First-principles data

HSE06 hybrid DFT predicts that trigonal Mg2Mn(CN2)3 (P-3m1) (temperature: 300) has a Γ_4ph/Γ_total of heat-carrying modes (300 K, BTE, HSE06) of 25.0 % and a HSE06 BTE mean free path Λ_50 at 50% thermal conductivity accumulation at 300 K of 14.7 nm.
strained cells' stresses (r2SCAN+rVV10) gives hexagonal Ba2AgAsTe (P63/mmc) (temperature: 300, bands: hse06, carriers: holes, doping: 19) an input longitudinal modulus for the AMSET calculation of 79 GPa.
r2SCAN, for the best-conducting or the mean polarisation gives cubic Li2MgGa (F-43m) a lowest plasmon energy for the most conductive or the average polarisation of 1.82 eV.
r2SCAN+rVV10 gives GaAl4P5 (Imm2) a mass density of 2.71 g cm⁻³, an energy relative to competing phases of 2 meV/atom and a cohesive energy of 4.26 eV atom⁻¹.
HSE06, on the structure from r2SCAN+rVV10, of the electrons alone, at long wavelengths predicts that orthorhombic HfSnS3 (Pnma) has a birefringence Δn calculated with HSE06 of 0.226 and a refractive index n (HSE06) of 2.739.
strained cells' stresses (r2SCAN) predicts that monoclinic ZnSb2 (P21/c) (temperature: 600, bands: hse06, carriers: electrons, doping: 19) has an input longitudinal modulus for the AMSET calculation of 77 GPa.
vdW-DF-cx predicts that monoclinic RuAsSe (Pc) has a formation enthalpy of -0.45 eV atom⁻¹.
As measured, RuTe2 (pyrite, Pa-3) has a density of 9.066 g/cm³. r2SCAN+rVV10 predicts that marcasite-type ruthenium ditelluride (Pnnm) has a mass density of 8.63 g cm⁻³ and a cohesive energy of 4.31 eV atom⁻¹.